First-principles data

- AlInN2 (P3m1): HSE calculated band gap 1.98 eV; vs measured: Al0.5In0.5N (alloy, wurtzite, P63mc): optical gap 2.56 eV (film, sputtered on sapphire, degenerate n-type 10^20-10^21 cm-3, Burstein-Moss shifted)
- VCo2NiSi2 (No. 26): r²SCAN (remark: doubtful: it includes the strain energy of another functional's geometry) formation energy -0.42 eV/atom
- boron nitride (No. 194), biaxial ε∥ = -1%, (0001) plane: DFT-LDA energy relative to the unstrained cell 7.008 meV/atom, mean in-plane stress, positive in tension -12.09 GPa
- PtNi3CuAl3 (No. 99): PET-OMat-S (machine-learned potential) shear modulus (Hill average) 58.87 GPa, Young's modulus (Hill average) 157.9 GPa, elastic constant C11 205.1 GPa, elastic constant C12 138.8 GPa, elastic constant C13 154.3 GPa, elastic constant C33 187.2 GPa
- SrPbCrNbO6 (No. 216): r²SCAN (remark: doubtful: it includes the strain energy of another functional's geometry) formation energy -2.66 eV/atom
- AlWMo2 (No. 10), biaxial ε∥ = -0.8%, (100) plane: PET-OMat-S (machine-learned potential) energy relative to the unstrained cell 2.402 meV/atom, mean in-plane stress, positive in tension -3.145 GPa
- Ba2WCrO6 (I4/mmm): r²SCAN largest spin moment on one atom 3.570 μB
- B2NAs (No. 187): r2SCAN+rVV10 density 3.154 g/cm³, mean distance to the nearest neighbour 1.754 Å, lattice constant a 3.037 Å, lattice constant c 7.287 Å, mean distance from the As site to its 3 nearest neighbours 1.754 Å
- NiSi2 (Fm-3m): DFT-LDA density of states within about 0.2 eV of the Fermi level 0.287 states/eV per atom, mean Fermi velocity 6.776 10⁵ m/s
- Sc3TaO7 (No. 65): mBJ hole mass (harmonic mean over directions) 0.874 m_e
- PdPtCo2O4 (No. 12), +3% uniaxial deformation along [001]: GGA-PBE (remark: doubtful) energy relative to the unstrained cell 7.135 meV/atom
- lithium nickelate (No. 70): DFT-LDA density of states within about 0.4 eV of the Fermi level 0.508 states/eV per atom, largest spin moment on one atom 0.656 μB
- Hf5TiC2N4 (No. 164): GGA-PBE density of states within about 0.4 eV of the Fermi level 0.276 states/eV per atom
- InAl5P6 (No. 156): RPBE volume 22.2 Å³/atom
- Sn3PbO4, sheet, -1.6% uniaxial strain in its plane, at right angles to a shortest lattice vector: GGA-PBE (remark: doubtful) ionization energy 5.42 eV
- Ba2LaTaO6 (No. 148), -0.75% uniaxial deformation along [0001]: GGA-PBE mean transverse strain 0.213 %
- SbTe4 (P4/mcc): GGA-PBEsol volume 31.1 Å³/atom
- LaIn3 (No. 221): SCAN density of states within about 0.2 eV of the Fermi level 0.486 states/eV per atom
- ordered Sn3Sb0.5As1.5 (No. 166): r2SCAN+D3(BJ) (remark: doubtful: the k-mesh, or the interpolation on it, may be too coarse) density of states within about 0.2 eV of the Fermi level 0.261 states/eV per atom
- MgGeN2 (P3m1): MACE-MPA-0+D3(BJ) (machine-learned potential) formation energy -0.55 eV/atom
- VWC2 (Pmm2), on the lattice of TaWC2: r²SCAN density of states within about 0.2 eV of the Fermi level 0.830 states/eV per atom, mean Fermi velocity 2.622 10⁵ m/s
- Ti3NbN4 (No. 123), +2.4% uniaxial deformation along [110]: SevenNet-l3i5 (machine-learned potential) volume 10.1 Å³/atom
- Sc2Fe17C3 (No. 166), -1.2% uniaxial deformation along [0001]: GGA-PBEsol density of states within about 0.4 eV of the Fermi level 1.078 states/eV per atom, spin polarisation near the Fermi level -5.55 %, largest spin moment on one atom 2.312 μB, energy relative to the unstrained cell 1.448 meV/atom, uniaxial stress, positive in tension -3.430 GPa
- Sn2CO2 (I-4m2), at 6 GPa: SevenNet-l3i5 (machine-learned potential) volume 14.2 Å³/atom
- YGaAl2N4 (No. 10): SevenNet-l3i5 (machine-learned potential) formation energy -0.92 eV/atom
- ordered Ge0.125Si0.875 (No. 115): GGA-PBE calculated smallest direct gap 0.689 eV
- Pt2Al3 (No. 164), at p = 12 GPa: DFT-LDA density of states within about 0.2 eV of the Fermi level 0.162 states/eV per atom
- indium(III) nitride (No. 187): r2SCAN+rVV10 density of states within about 0.2 eV of the Fermi level 0.102 states/eV per atom, energy relative to the wurtzite structure 550.4 meV/atom
- inverse perovskite Ti3InN, +2.25% uniaxial deformation along [110]: HSE03 calculated band gap 0.00 eV
- TiTaC2 (No. 123): GGA-PBEsol density of states within about 0.2 eV of the Fermi level 0.292 states/eV per atom, mean Fermi velocity 6.863 10⁵ m/s, shear modulus (Hill average) 230.2 GPa, Young's modulus (Hill average) 553.4 GPa, elastic constant C11 603.4 GPa, elastic constant C12 206.1 GPa
- ordered In0.25Ga0.75Se (No. 156): GW (G₀W₀@PBE) calculated band gap 1.48 eV
- NbMoAl4 (F222): DFT-LDA (remark: doubtful: it includes the strain energy of another functional's geometry) formation energy -0.15 eV/atom